DFT results

Q: What does r2SCAN give for Hf₅YN₄ (C2/m, monoclinic)?
A: The enthalpy of formation is -1.50 eV/atom.

Task: estimate the r2SCAN+U result for Mo₇Nb₈AsO₃₂ (Fmm2, orthorhombic).
Answer: enthalpy of formation -2.53 eV/atom

Task: estimate the r2SCAN result for AlFe₁₄Si (P4/mmm, tetragonal).
Answer: enthalpy of formation -0.11 eV/atom

Task: estimate the HSE06 result for BaPdSe₂O₆ (C2/c, monoclinic).
Answer: enthalpy of formation -1.33 eV/atom

Task: estimate the r2SCAN result for Cu2SiSe3 (Cc).
Answer: enthalpy of formation -0.35 eV/atom

Task: estimate the r2SCAN result for BeZn15Ge16P32 (I-4).
Answer: enthalpy of formation -0.29 eV/atom

Task: estimate the r2SCAN result for Sn₄Pt₃U₃ (I4̄3d, cubic).
Answer: enthalpy of formation -0.68 eV/atom

Q: What does HSE06 give for Ga5P3Te3 (Pc)?
A: The enthalpy of formation is -0.44 eV/atom.